Computed values

PET-OMAD-S (machine-learned potential) predicts that a neutral vacant Se site in a sheet of SiSbSe3 (30-atom supercell, referenced to the pure elements) has a formation energy of 1.83 eV.
DFT (PBEsol) predicts that a neutral Sn vacancy (site 1 of 2) in Ag12InSn3 in P4/mmm (32-atom cell, from the pure elements) (remark: doubtful) has a formation energy of 0.96 eV.